Task: estimate the r2SCAN+rVV10 result for HCl-covered Cu2O(111) (9.7 HCl/nm², initially bare) (periodic surface cell, 1.24 nm² in area) (remark: a rebuilt layer, which a real surface needn't reach; from a provisional projection).
Answer: baseline mean ICOHP per surviving O–Cu back bond, prior to modification, surface O that goes on to bond 1 added H -2.93 eV and mean ICOHP per intact O–Cu back bond in the modified surface, surface O carrying 1 added H -2.52 eV